{"formula": "organosilicate glass (SiCOH) with 25% of its bridges as Si-CH2-Si (Si32C16O48H32 model)", "case": "reaction Si-O + CH3OH → Si-OCH3 + H-O of one molecule with one Si-O bond, for one representative 1.62 Å Si–O bond, attacked Si coordinated by 3 O and 1 C, leaving O by 2 Si, Si–O–Si angle 143°", "xc": "r2SCAN+rVV10", "remark": "not checked against measurements; the glass is a bond-switching model", "energy of the unreacted molecule adjacent to the bond vs. the isolated molecule and guest-free glass [eV]": -0.59}